Simulation summary

- GaAl3P3As [Pm]: DD-r2SCANH calculated min. direct gap 2.329 eV
- Cs3KRb2Se6 [Imm2]: SevenNet-l3i5 (machine-learned potential) Voigt–Reuss–Hill shear modulus 2.67 GPa, Hill-averaged Young's modulus 7.24 GPa, Poisson's ratio (Voigt–Reuss–Hill average) 0.355, longitudinal sound velocity v_l (polycrystalline) 1.904 km/s, v_t (polycrystal) 0.903 km/s, elastic-constant Debye temperature T_D 84.60 K
- Ta7Cr [I4/mmm]: PBEsol+DMFT highest long-lived on-site d-electron moment in the paramagnetic (PM) phase 0.604 μ_B, highest instantaneous on-site magnetic moment of the d electrons 2.101 μ_B, mass enhancement m*/m 1.114
- CN [Pnnm]: r2SCAN meta-GGA hole eff. mass (directional harmonic avg.) 0.602 m₀
- Ag2SnSe3 [Cmc21], -4.5% biaxial strain in the (001) plane: r2SCAN meta-GGA V/N 26.6 Å^3/atom
- Rh3Ni2Cu [P3m1]: DFT (PBEsol) mass density 10.95 g cm⁻³, ⟨d_NN⟩ 2.543 angstrom, lattice parameter along the a axis 2.623 angstrom, c lattice constant 12.47 angstrom, mean distance d_avg of the 12 nearest atoms from the Rh site 2.611 angstrom
- Al4SbAs3 [Amm2]: PBEsol+D3(BJ) hole eff. mass (directional harmonic avg.) 0.220 m₀
- cesium iodate [R3m], biaxially strained by -0.8% in the (0001) plane: mBJ hole eff. mass (directional harmonic avg.) 1.095 m₀
- ditantalum silicide [I4/mcm], +0.8% [110] uniaxial strain: vdW-DF3-opt1 electronic density of states near the Fermi level (within about 0.2 eV) 0.582 states/eV per atom, energy difference ΔE with respect to the unstrained lattice 0.847 meV atom⁻¹, uniaxial stress (+ tensile, − compressive) 2.286 GPa
- HfNiAgAl [F-43m]: HSE12 K_0 129 GPa
- MoWIr4Si2 [P4/mmm]: PET-OMat-S (machine-learned potential) (remark: without LO-TO splitting) ω_max(Γ) 393 1/cm
- Bi2PS [R-3m], using the Bi2AsS cell parameters: r2SCAN meta-GGA (remark: doubtful) electronic density of states near the Fermi level (within about 0.2 eV) 0.511 states/eV per atom